DFT results

| Crystal | System | Theory | Remark | Stable charge with the Fermi level at the VBM of monoclinic HfO2 [e] | Stable charge with the Fermi level at the CBM of monoclinic HfO2 [e] |
|---|---|---|---|---|---|
| oxygen vacancy with an added chlorine atom near the interface of monoclinic HfO2(001) deposited on amorphous SiO2 | z = 0.2 Å into m-HfO2, with z = 0 at interface 1 | TASK | one site in one model; shallow levels aren't counted; the defect moves or rebonds away from this site; includes a wider rearrangement of the stack; its depth differs with its charge | 1 | -1 |